Simulation summary

crystal & space group & system & functional & result \\
\hline
palladium silver antimonide Pd2AgSb & #225 & (110) face, 9.1 Å film & r2SCAN & work function 4.58 eV \\
barium iron silicide BaFeSi3 & #107 & neutral Fe vacancy, 25-atom cell & PBEsol & density of states within about 0.4 eV of the Fermi level 0.585 states/eV per atom \\
InAl2B2As5(11-20) & #160 & 3.8 Å film & r2SCAN & ionization potential 5.65 eV \\
ScGeO(100) & #129 & 5.5 Å film & WC & work function 3.26 eV \\